Simulation summary

With r2SCAN+rVV10, we obtain for N2O adsorbed on TiN(111), with a full layer of O in the places of the next N (coverage 1.08 per nm², intact) (remark: an idealized termination; at best metastable, as a reacted form is lower in r2SCAN+rVV10) a min. nonbonded d(O···Ti), O in adsorbate, Ti in surface of 3.51 Å, a largest-magnitude change in N-O bond length on adsorption (signed) of 0.001 Å and a largest adsorption-induced change in N-N bond length of 0.000 Å.